Computed values

## clean ruthenium (0001) surface, reaction [C4H9S]* + CCTBA → [C4H9S]Co2(CO)5(C6H10)* + CO (CCTBA = dicobalt hexacarbonyl tert-butylacetylene) at a full inhibitor layer of butanethiol (bound by BuSH → C4H9S* + ½ H2; 5.7 per nm²), 1.57 nm² cell, gas at 10 Pa
transition-state theory on rev-vdW-DF2//r2SCAN+rVV10 results
remark: not checked against measurements; from a constrained structure, not a true saddle; with estimated vibrations
log10 of the rate constant from the adsorbed state in s⁻¹ at 250 °C: -62.9

## amorphous Si3N4 with 4.3 NH2 and 4.3 NH per nm², reaction Mo(CO)6 → MoC6O6(NH2)* (in which the surface's Si-N bond parts, with what it took from the surface in brackets) at a full inhibitor layer of octylphosphonic acid (bound by OctPO3H2 + NH2* → PC8H18O3* + NH3; 4.3 per nm²), 1.16 nm² cell, gas at 10 Pa
transition-state theory on rev-vdW-DF2//r2SCAN+rVV10 results
remark: not checked against measurements; from a constrained structure, not a true saddle; its edge-sharing tetrahedra may be unusually reactive; one patch of a glass that a learned potential made; other bonds change too; the final products' energy is unknown; the slab has a lower form; with estimated vibrations
log10(r_net / s⁻¹) per site at 150 °C, competing reactions neglected: -96.4
log10(r_net / s⁻¹) per site at 250 °C, competing reactions neglected: -78.1
log10(r_net / s⁻¹) per site at 350 °C, competing reactions neglected: -65.6

## a-SiO₂ (4.1 OH/nm²), GaCl3 adsorbed on a full inhibitor layer of (dimethylamino)trimethylsilane (bound by SiMe3(NMe2) + H* → SiC3H9* + C2H7N; 2.8 per nm²), less one molecule per cell,, 1.45 nm² cell
transition-state theory on optB88-vdW//r2SCAN+rVV10 results
remark: not checked against measurements; one patch of a glass that a learned potential made; the slab has a lower form; with estimated vibrations
Arrhenius activation energy for molecular desorption (250 °C): 1.08 eV
log10 of the molecular desorption rate constant in s⁻¹ at 150 °C: 5.0
log10 of the molecular desorption rate constant in s⁻¹ at 250 °C: 7.4
log10 of the molecular desorption rate constant in s⁻¹ at 350 °C: 9.1

## clean tungsten (110) surface, H2 adsorbed on a full inhibitor layer of N,N-dimethylaniline (bound by PhNMe2 → C8H10N* + ½ H2; 2.0 per nm²), 1.48 nm² cell
rev-vdW-DF2//r2SCAN+rVV10 results
remark: r2SCAN+rVV10 missed its lab check on layers' densities and losses
molecular adsorption energy (negative if bound): -0.07 eV

## a-HfO₂ (6.7 OH/nm²), reaction [C6H6N]* + ZrCl4 → Cl* + [C6H6N]ZrCl3 at a full inhibitor layer of aniline (bound by aniline + OH* → C6H6N* + H2O; 4.2 per nm²), 1.19 nm² cell, gas at 10 Pa
transition-state theory on ωB97M-V//r2SCAN+rVV10 results
remark: not checked against measurements; one patch of a glass that a learned potential made; with estimated vibrations
log10(r_net / s⁻¹) per site at 150 °C, competing reactions neglected: -7.6
log10(r_net / s⁻¹) per site at 250 °C, competing reactions neglected: -6.4
log10(r_net / s⁻¹) per site at 350 °C, competing reactions neglected: -5.5

## clean (100) surface of TiN, reaction [C4H9S]* + AlHMe2 → Me* + [C4H9S]AlHMe (AlHMe2 = hydridodimethylaluminium) at a full inhibitor layer of butanethiol (bound by BuSH → C4H9S* + ½ H2; 5.6 per nm²), 1.78 nm² cell, gas at 10 Pa
transition-state theory on rev-vdW-DF2//r2SCAN+rVV10 results
remark: not checked against measurements; from a constrained structure, not a true saddle; in the adsorbed product the ligand only bridges to the surface; its electronic state is in doubt; other bonds change too; the reference layer relaxed to a lower form; the top may be a constrained point on the way into the layer; with estimated vibrations
log10(r_net / s⁻¹) per site at 150 °C, competing reactions neglected: -12.6
log10(r_net / s⁻¹) per site at 250 °C, competing reactions neglected: -10.1
log10(r_net / s⁻¹) per site at 350 °C, competing reactions neglected: -8.4

## Si(100)-(2×1) with one Si–OH and one Si–H per dimer and all Si–OH sites along the same edge of the row, reaction Ru(tmm)(CO)3 → Ru(tmm)(CO)2* + CO (Ru(tmm)(CO)3 = tricarbonyl(trimethylenemethane)ruthenium) at a full inhibitor layer of (dimethylamino)trimethylsilane (bound by SiMe3(NMe2) + H* → SiC3H9* + C2H7N; 3.4 per nm²), 1.18 nm² cell, gas at 10 Pa
transition-state theory on r2SCAN+rVV10 results
remark: not checked against measurements; a surface atom is drawn up, over an unknown barrier; from a constrained structure, not a true saddle; its electronic state is in doubt; other bonds change too; the final products' energy is unknown; with estimated vibrations
log10(r_net / s⁻¹) per site at 150 °C, competing reactions neglected: -65.6
log10(r_net / s⁻¹) per site at 250 °C, competing reactions neglected: -53.2
log10(r_net / s⁻¹) per site at 350 °C, competing reactions neglected: -44.7

## hydroxylated hexagonal La2O3(0001), with 10.0 OH per nm², reaction O-H* + Ru(dmbd)(CO)3 → O-Ru(CO)3(dmbd·H)* (Ru(dmbd)(CO)3 = tricarbonyl(2,3-dimethylbutadiene)ruthenium), 1.20 nm² cell
ωB97M-V//r2SCAN+rVV10 results
remark: not checked against measurements; other bonds change too; the slab has a lower form; the surface has many forms, and lower ones may exist
reaction energy from the separated reactants to the adsorbed products: 0.70 eV

## amorphous MoO3 with 4.1 OH per nm² (a model of molybdenum's native oxide), carrying the product of O-H* + Ru(acac)3 → O-Ru(acac)2* + Hacac, H2 adsorbed, 1.46 nm² cell
optB88-vdW//r2SCAN+rVV10 results
remark: not checked against measurements; one patch of a glass that a learned potential made; the precursor's own reaction is doubtful
molecular adsorption energy (negative if bound): -0.11 eV

## hydroxylated rutile SnO2(110), with 4.7 terminal OH and 4.7 bridging OH per nm², HfCl4 adsorbed, 1.29 nm² cell, gas at 10 Pa
transition-state theory on rev-vdW-DF2//r2SCAN+rVV10 results
remark: not checked against measurements; sensitive to the slab's thickness
lg θeq for molecular adsorption at 250 °C, with no reactions considered: -0.2

## fluorine-functionalized amorphous Al₂O₃ at a coverage of 7.2 F/nm², MoCl5 adsorbed, 1.11 nm² cell, gas at 10 Pa
transition-state theory on rev-vdW-DF2//r2SCAN+rVV10 results
remark: not checked against measurements; includes a rearrangement of the surface; one patch of a glass that a learned potential made; the adsorbed molecule has a nearly broken bond; the slab has a lower form
lg θeq for molecular adsorption at 250 °C, with no reactions considered: -1.3

## clean copper (111) surface, reaction C8H17S* + H2 → OctSH + H* at a full inhibitor layer of 1-octanethiol (bound by OctSH → C8H17S* + ½ H2; 6.1 per nm²), 1.48 nm² cell
RPBE//r2SCAN+rVV10 results
remark: r2SCAN+rVV10 missed its lab check on layers' densities and losses
reaction energy from the separated reactants to the adsorbed products: 0.99 eV
energy of the separated products relative to the separated reactants: -1.31 eV
reaction energy including product desorption, relative to the separated reactants, with the surface annealed: -1.51 eV
energy required to desorb the gaseous product: -2.30 eV

## amorphous-like RuO₂ layer on Ru(0001) with 3.8 surface OH per nm² (modelling Ru's native oxide), reaction [C4H9O3P]H* + Ru(EtCp)2 → [C4H9O3P]Ru(EtCp)* + EtCpH (Ru(EtCp)2 = bis(ethylcyclopentadienyl)ruthenium) at a full inhibitor layer of butylphosphonic acid (bound by BuPO3H2 + OH* → PC4H10O3* + H2O; 3.8 per nm²), less one molecule per cell,, 1.57 nm² cell
optB88-vdW//r2SCAN+rVV10 results
remark: not checked against measurements; its electronic state is in doubt; one patch of a glass that a learned potential made; the reference layer relaxed to a lower form
reaction energy from the separated reactants to the adsorbed products: 0.02 eV
energy of the separated products relative to the separated reactants: 1.23 eV

## H/Si₀.₅Ge₀.₅(100)-(2×1) (two H per dimer, one on each atom), reaction Ge-H* + SiH3Cl → Ge-SiH3* + HCl, 1.22 nm² cell
ωB97M-V//r2SCAN+rVV10 results
remark: not checked against measurements; one random arrangement of the alloy
reaction energy from the separated reactants to the adsorbed products: 0.31 eV
energy of the separated products relative to the separated reactants: 0.51 eV
energy required to desorb the gaseous product: 0.20 eV